Bi6GaNb3O18 in P1 / HSE06 hybrid DFT / theoretical E_gap: 3.62 eV
NaAgCuF5 in P-1 / r²SCAN+U / theoretical E_gap: 1.05 eV
Ag3AsSe4 in P-43m / HSE06 hybrid DFT / theoretical E_gap: 0.00 eV
Y3AsTe2 in P-3m1 / HSE06 hybrid DFT / theoretical E_gap: 0.00 eV
Ca2Al2Ge3 in C2/m / r2SCAN meta-GGA / theoretical E_gap: 0.00 eV
AmPO4 in P21/c / r2SCAN meta-GGA / theoretical E_gap: 0.57 eV
YbCaCs2Sb2 in P-4m2 / HSE06 hybrid DFT / theoretical E_gap: 1.98 eV
Mg3P2 in Ia-3 / HSE06 hybrid DFT / theoretical E_gap: 2.24 eV [lab value: band gap 1.6 eV (approximate value)]
IrAl3 in Cmcm / r2SCAN meta-GGA / theoretical E_gap: 0.00 eV
Rh5Cr2Ge in Pbam / r2SCAN meta-GGA / theoretical E_gap: 0.00 eV
K2Se2 in P-62m / HSE06 hybrid DFT / theoretical E_gap: 1.68 eV
Rh2MnTe4 in Fd-3m / HSE06 hybrid DFT / theoretical E_gap: 0.69 eV